compound; space group; system; theory; remark; result
monoclinic Cs₂Ac₂SeS₃; Pm, #6; -0.8% uniaxial strain along [100]; r2SCAN; -; "energy relative to the unstrained cell 0.376 meV/atom; uniaxial stress, positive in tension -0.414 GPa"
cubic Ag₇Sn; Fm3̄m, #225; +1% biaxial strain in the (111) plane; SevenNet-0 (machine-learned potential); -; "energy relative to the unstrained cell 0.919 meV/atom; mean in-plane stress, positive in tension 0.773 GPa"
cubic BAs; -; +3% uniaxial strain along [001], other dimensions held; GFN1-xTB (tight binding); -; "energy relative to the unstrained cell 10.34 meV/atom; uniaxial stress, positive in tension 8.320 GPa"
tetragonal Ba₂ZnTe₂F₂; P4̄m2, #115; +1.12% shear strain between [001] and [100]; SevenNet-0 (machine-learned potential); -; "energy relative to the unstrained cell 0.216 meV/atom; shear stress 0.227 GPa"
tetragonal GaAl₆BN₈; P4̄m2, #115; +2% biaxial strain in the (001) plane, other dimensions held; PET-OMat-S (machine-learned potential); -; "energy relative to the unstrained cell 11.05 meV/atom; mean in-plane stress, positive in tension 8.376 GPa"
rhombohedral Mg₂SSe; R3̄m, #166; +1% biaxial strain in the (0001) plane, other dimensions held; r2SCAN; -; "energy relative to the unstrained cell 2.035 meV/atom; mean in-plane stress, positive in tension 1.755 GPa"
InSe; C2/m; +1.5% biaxial strain in the (100) plane; r2SCAN+D3(BJ); doubtful: it relaxed to a cell whose proportions differ from the given one's by over 8%; "energy relative to the unstrained cell 2.006 meV/atom; mean in-plane stress, positive in tension 0.775 GPa"
Cu2O; Pn-3m; +0.75% uniaxial strain along [111]; optB88-vdW; -; "energy relative to the unstrained cell -0.044 meV/atom; uniaxial stress, positive in tension -0.160 GPa"
monoclinic GaAlB₂N₄; Cm, #8; -1.6% biaxial strain in the (100) plane; PBEsol; -; "energy relative to the unstrained cell 8.528 meV/atom; mean in-plane stress, positive in tension -10.11 GPa"
tetragonal MgCu₂SiS₄; I4̄2m, #121; +2.25% biaxial strain in the (001) plane, other dimensions held; LDA; -; "energy relative to the unstrained cell 10.54 meV/atom; mean in-plane stress, positive in tension 4.181 GPa"
Cd2SeTe; R3m; -1% uniaxial strain along [0001]; r2SCAN; -; "energy relative to the unstrained cell 0.627 meV/atom; uniaxial stress, positive in tension -0.543 GPa"
h-MgO; P6₃/mmc, #194; -1.5% biaxial strain in the (11-20) plane; r2SCAN; -; "energy relative to the unstrained cell 3.173 meV/atom; mean in-plane stress, positive in tension -3.075 GPa"